germanium vacancy close to the Ge(001)/GeO$_{2}$ interface, z = 0.1 Å into a-GeO$_{2}$ (z = 0 at interface 2), bonding neighbors: 1 Ge, 3 O by TASK (remark: one site in one model; one charge is only metastable; the defect moves or rebonds away from this site; includes a wider rearrangement of the stack; the same calculation in HSE06 missed its lab check) -> 0/-1 trap level above the germanium valence band edge 2.10 eV, 0/-2 trap level above the germanium valence band edge 1.23 eV
N_Ge at a Ge dangling-bond site backed by three Ge atoms near the Ge(001)/SiO$_{2}$ interface, 1.0 angstroms inside the germanium from interface 2 by TASK (remark: one site in one model; one charge is only metastable; the same calculation in HSE06 missed its lab check) -> -1/-2 trap level above the germanium valence band edge 0.85 eV
oxygen vacancy near the HfO$_{2}$/Ge(001) interface, 1.1 Å into the amorphous HfO2 from interface 2, the lower (001) face of Ge against HfO2, at a site bonded to 1 Ge + 1 Hf by hybrid DFT (HSE06) (remark: one site in one model; one charge is only metastable; includes a wider rearrangement of the stack; a nearby site is lower; a lower state of another sort isn't counted; not converged with the cell's size; this method missed its lab check) -> 0/-1 trap level above the germanium valence band edge 1.91 eV, (0/-1) charge transition level below the CBM of Ge -1.24 eV, (0/-1) charge transition level above the a-HfO$_{2}$ VBM 3.69 eV, CTL (0/-1) depth below the a-HfO$_{2}$ CBM 1.87 eV, 0/-2 trap level above the germanium valence band edge 1.65 eV, (0/-2) charge transition level below the CBM of Ge -0.98 eV